DFT results

Q: What does DFT-r2SCAN give for EuSbO4 in P2/c?
A: The volume is 13.2 Å³ per atom.